Formula & Symmetry & Functional & Volume per atom [Å³ per atom] \\
\hline
cesium yttrium oxide (CsYO2) & R-3m, rhombohedral & r²SCAN & 18.5 \\
K2MgRuH6 & Fm-3m & rev-vdW-DF2 & 11.3 \\